[r²SCAN+rVV10] Mg3(BO3)(OH)2F [Pm]: density = 2.86 g/cm³, energy above competing phases = -2 meV/atom, cohesive energy = 5.26 eV/atom
[r2SCAN meta-GGA] V3Ga2C [P4_132]: density = 7.02 g/cm³, energy above competing phases = 27 meV/atom, cohesive energy = 5.02 eV/atom, states at Fermi level = 0.46 per eV per atom
[r2SCAN meta-GGA] InTaS2 [P-6m2]: density = 7.13 g/cm³, energy above competing phases = -26 meV/atom, states at Fermi level = 0.34 per eV per atom
[r²SCAN+rVV10] Sc2Se3 [Fddd]: density = 4.55 g/cm³, energy above competing phases = -99 meV/atom, cohesive energy = 5.28 eV/atom; vs observed: density 4.55 g/cm³ (Sc2S3 type, orthorhombic, 298 K), cohesive energy 4.91 eV per atom (heats of formation)
[r²SCAN+rVV10] Zr2Se3S3 [Pm]: density = 4.67 g/cm³, energy above competing phases = 50 meV/atom, cohesive energy = 4.97 eV/atom
[r2SCAN meta-GGA] MgBe2N2 [P-3m1]: density = 3.09 g/cm³, energy above competing phases = -93 meV/atom, cohesive energy = 4.99 eV/atom
[r2SCAN meta-GGA] Na2HgSe2 [I4/mmm]: density = 4.56 g/cm³, energy above competing phases = 31 meV/atom, cohesive energy = 2.41 eV/atom
[r2SCAN meta-GGA] Ti3Re2Ga [P4/mmm]: density = 10.66 g/cm³, energy above competing phases = -6 meV/atom, cohesive energy = 5.88 eV/atom, states at Fermi level = 0.63 per eV per atom
[r2SCAN meta-GGA] ZrIrBi [F-43m]: density = 12.23 g/cm³, energy above competing phases = -140 meV/atom, cohesive energy = 5.82 eV/atom
[r2SCAN meta-GGA] keutschite (AgCu2AsS4): density = 4.68 g/cm³, energy above competing phases = 21 meV/atom, cohesive energy = 3.41 eV/atom
[r²SCAN+rVV10] MgAs2 [I4_122]: density = 4.04 g/cm³, energy above competing phases = 48 meV/atom, cohesive energy = 3.06 eV/atom
[r²SCAN+rVV10] CaCd2As2 [P-3m1]: density = 5.78 g/cm³, energy above competing phases = -87 meV/atom, cohesive energy = 2.94 eV/atom; vs observed: density 5.74 g/cm³ (CaAl2Si2 type, X-ray density, X-ray diffraction)
[r²SCAN+U] La2Mo3O12 [C2/c]: density = 4.87 g/cm³, energy above competing phases = -6 meV/atom; vs observed: density 4.77 g/cm³ (given as specific gravity)
[r2SCAN meta-GGA] CoAuSe4 [P2/m]: density = 7.58 g/cm³, energy above competing phases = -8 meV/atom, cohesive energy = 3.26 eV/atom, states at Fermi level = 0.07 per eV per atom
[r2SCAN meta-GGA] YMn8Ga4 [I-4m2]: density = 6.46 g/cm³, energy above competing phases = 106 meV/atom, cohesive energy = 3.36 eV/atom, states at Fermi level = 1.01 per eV per atom
[r2SCAN meta-GGA] CaMgSi [P4/nmm]: density = 2.20 g/cm³, energy above competing phases = 25 meV/atom, cohesive energy = 3.30 eV/atom
[r2SCAN meta-GGA] TiCu3 [Fm-3m], without spin polarization: density = 7.86 g/cm³, cohesive energy = 4.16 eV/atom, states at Fermi level = 0.68 per eV per atom
[r2SCAN meta-GGA] LaAu2Si2 [I4/mmm]: density = 9.99 g/cm³, energy above competing phases = -34 meV/atom, cohesive energy = 4.70 eV/atom, states at Fermi level = 0.26 per eV per atom
[r2SCAN meta-GGA] K2PbIn2O6 [Cmcm]: density = 5.74 g/cm³, energy above competing phases = -10 meV/atom, cohesive energy = 4.02 eV/atom
[r2SCAN meta-GGA] Mn2RhPb [I-4m2]: density = 10.50 g/cm³, energy above competing phases = 180 meV/atom, cohesive energy = 3.79 eV/atom, states at Fermi level = 0.40 per eV per atom
[r2SCAN meta-GGA] PtIrO4 [Cmmm]: density = 11.56 g/cm³, energy above competing phases = 29 meV/atom, cohesive energy = 4.79 eV/atom, states at Fermi level = 0.32 per eV per atom
[r2SCAN meta-GGA] Ti3NbC4 [Cmmm]: density = 5.66 g/cm³, energy above competing phases = 1 meV/atom, cohesive energy = 7.29 eV/atom, states at Fermi level = 0.23 per eV per atom
[r2SCAN meta-GGA] La3Rh2 [R-3]: density = 7.79 g/cm³, energy above competing phases = 18 meV/atom, cohesive energy = 5.22 eV/atom, states at Fermi level = 0.65 per eV per atom
[r2SCAN meta-GGA] La4IrO7 [C2/m]: density = 7.67 g/cm³, energy above competing phases = 60 meV/atom, cohesive energy = 6.70 eV/atom, states at Fermi level = 0.16 per eV per atom
[r2SCAN meta-GGA] YZr4N4 [I4/m]: density = 6.71 g/cm³, energy above competing phases = 36 meV/atom, cohesive energy = 6.84 eV/atom, states at Fermi level = 0.34 per eV per atom
[r²SCAN+U] Ni2Ge3O8 [Cmce]: density = 5.72 g/cm³, energy above competing phases = 77 meV/atom
[r2SCAN meta-GGA] Sr2AlSbO6 [Fm-3m]: density = 5.94 g/cm³, energy above competing phases = -28 meV/atom, cohesive energy = 5.46 eV/atom
[r2SCAN meta-GGA] C16 Zr2Ni: density = 7.29 g/cm³, energy above competing phases = -1 meV/atom, cohesive energy = 5.65 eV/atom, states at Fermi level = 0.945 per eV per atom; vs observed: density 7.234 g/cm³ (single crystal, 293 K)
[r²SCAN+U] V3S4 [C2/m]: density = 3.90 g/cm³, states at Fermi level = 0.04 per eV per atom
[r²SCAN+rVV10] AlSiS [R-3m]: density = 2.26 g/cm³, energy above competing phases = 24 meV/atom, cohesive energy = 4.56 eV/atom
[r²SCAN+rVV10] Ho2CTe [P63/mmc]: density = 9.02 g/cm³, energy above competing phases = -59 meV/atom, states at Fermi level = 0.11 per eV per atom
[r²SCAN+rVV10] Na3Au3Sb2 [R-3m]: density = 7.65 g/cm³, energy above competing phases = 24 meV/atom, cohesive energy = 2.94 eV/atom, states at Fermi level = 0.02 per eV per atom